Computed values

rigid-ion Morse (force field) run on Ti3SnO8 [P3m1] (remark: doubtful: the cell and its end members may not have kept one structure) finished: energy of mixing from TiO2 and SnO2 in the P63/mmc structure = 6.523 meV/atom